Simulation summary

1. ScTiRh (P-62m): hybrid DFT (HSE06) lowest Γ-point phonon frequency excluding acoustic modes (imaginary reported as negative) 52.67 cm⁻¹
2. Ru2AgNi (P4mm, #99): MACE-MPA-0 (machine-learned potential) bulk modulus 158 GPa